{"compound": "Cu(001) on PbWO4(101) (scheelite structure)", "method": "r²SCAN+rVV10", "spacing [Å]": 2.11}
{"compound": "Pt (111)/zircon-type ZrSiO4 (100)", "method": "r²SCAN+rVV10", "spacing [Å]": 2.00}
{"compound": "Os (0001)/Hf-terminated orthorhombic perovskite-type SrHfO3 (101)", "method": "r²SCAN+rVV10", "spacing [Å]": 2.17}
{"compound": "Re (0001)/fluorite-type SrF2 (111)", "method": "r²SCAN+rVV10", "spacing [Å]": 2.47}